Hf3Pd12Ag in P4/mmm, No. 123 by r²SCAN => states at Fermi level with spin-orbit coupling 0.29 per eV per atom
Hf4In5Al in P4/m by r²SCAN => states at Fermi level with spin-orbit coupling 0.48 per eV per atom